Calculated properties

MgZr4Cu (space group P4/mmm), Au on the Mg site (AuMg), 1/4 substitution | DFT-PBEsol | substitution energy: -1.15 eV
BaMgBiF (space group P4/nmm), Fe on the Mg site (FeMg), 1/8 substitution | DFT-HSE06 (remark: doubtful: it includes the strain energy of another functional's geometry) | substitution energy: 1.26 eV
Gd2Si2O7 (space group C2/m), Sb on the Si site (SbSi), 1/6 substitution | DFT-PBEsol | substitution energy: 6.56 eV
MgGa2SnAs4 (space group I-42m), Cd on the Ga site (CdGa), 1/10 substitution | PET-OMAD-S+D3(BJ) (machine-learned potential) | substitution energy: 0.81 eV
SrNbIr2Al (space group I-4m2), Zr on the Nb site (ZrNb), 1/5 substitution | DFT-PBEsol | substitution energy: -0.76 eV
Cd2GeAs4 (space group Pnma), Mn on the As site (MnAs) (4-fold site), 1/16 substitution | DFT-PBEsol (remark: doubtful) | substitution energy: 2.27 eV
InGaSb2 (space group Pm), Si substituting for Sb (site 5 of 6), 1 in 12 | r2SCAN+D3(BJ)-ATM | substitution energy: 0.93 eV
La2Pd3AgGe4 (space group C222), Si on the Ge site (SiGe) (site 1 of 3), 1/12 substitution | DFT-r2SCAN | substitution energy: -0.12 eV
YNi3Si3 (space group I4/mmm), Cu on the Ni site (CuNi) (5-fold site), 1/12 substitution | DFT-HSE06 | substitution energy: 1.16 eV
K2PbHgCl6 (space group R3), Sr on the K site (SrK) (site 2 of 2), 1/6 substitution | DFT-PBEsol | substitution energy: -1.54 eV
Ca2Al2Se5 (space group P-3m1), Zn on the Al site (ZnAl), 1/8 substitution | rev-vdW-DF2 | substitution energy: 1.18 eV
La5Si3O (space group Fmmm), Ga on the Si site (GaSi) (9-fold site), 1/12 substitution | DFT-HSE06 | substitution energy: 0.40 eV
CaV2O5 (space group P21/m), Lu substituting for Ca, 1 in 4 | DFT-r2SCAN | substitution energy: -0.38 eV
Ba4OBr6 (space group P63mc), Y on the Ba site (YBa) (10-fold site), 1/16 substitution | DFT-r2SCAN | substitution energy: 2.79 eV
SrLaIr (space group P3m1), Y substituting for La, 1 in 9 | vdW-DF-cx (remark: doubtful: it includes the strain energy of another functional's geometry) | substitution energy: 0.10 eV
CaSiO3-walstromite, H on the O site (HO) (site 1 of 9), 1/36 substitution | DFT-HSE06 (remark: doubtful: it includes the strain energy of another functional's geometry) | substitution energy: 7.74 eV
β-HgS (space group F-43m), Ge substituting for Hg, 1 in 16 | DFT-PBEsol | substitution energy: 0.52 eV
GaAl4P2As3 (space group Cm), In substituting for Al (site 3 of 4), 1 in 12 | OFR2 (remark: doubtful: it includes the strain energy of another functional's geometry) | substitution energy: 0.60 eV
Ta5Al3 (space group Cmmm), In substituting for Al (next to 4 Al and 8 Ta), 1 in 12 | DFT (LDA) (remark: doubtful: it includes the strain energy of another functional's geometry) | substitution energy: 0.87 eV
Ru2NiAg (space group Cmmm), In substituting for Ru, 1 in 18 | DFT-HSE06 (remark: doubtful: the cells may differ in a second way, such as a distortion that only some of them made, so their differences needn't come from the stated change) | substitution energy: -1.91 eV
LiNbO3-type ZnTiO3, W on the Zn site (WZn), 1/8 substitution | DFT-r2SCAN | substitution energy: 2.10 eV
ZrTe5 (space group Cmcm), Sc on the Zr site (ScZr), 1/6 substitution | HSE06+D3(BJ) (remark: doubtful) | substitution energy: 0.05 eV
Zr2Pd9Ga (space group P4/mmm), Hf substituting for Zr, 1 in 4 | DFT-HSE06 | substitution energy: -0.15 eV
L12 Fe3Ge, Mn on the Ge site (MnGe), 1/8 substitution | r2SCAN+rVV10 (remark: doubtful: the run may have ended in a false, metastable or unconverged electronic or spin state) | substitution energy: 1.07 eV
Nb4AuSiC2 (space group P-6m2), P on the C site (PC), 1/8 substitution | DFT-PBEsol | substitution energy: 1.04 eV
β-Al2TiO5, Sn on the Ti site (SnTi), 1/6 substitution | DFT-PBEsol | substitution energy: 4.77 eV
Fe2NiGa (space group I4/mmm), Si on the Ga site (SiGa), 1/9 substitution | DFT-PBEsol | substitution energy: -0.83 eV
Pd5Au4Ag2 (space group P-1), Li on the Ag site (LiAg), 1/6 substitution | DFT-r2SCAN | substitution energy: -0.96 eV
α′-Ga2S3 (space group Cc), Te on the S site (TeS) (site 2 of 3), 1/18 substitution | DFT (LDA) (remark: doubtful: it includes the strain energy of another functional's geometry) | substitution energy: 1.20 eV
BaSn2O3 (space group Pca21), As on the O site (AsO) (site 2 of 3), 1/12 substitution | DFT-HSE06 (remark: doubtful: it includes the strain energy of another functional's geometry) | substitution energy: 4.17 eV
Mo2C (space group P-31m), Pb on the Mo site (PbMo), 1/18 substitution | DFT-r2SCAN | substitution energy: 4.14 eV
Hf4BN2 (space group Cmcm), O substituting for N, 1 in 12 | MACE-MPA-0 (machine-learned potential) | substitution energy: -1.70 eV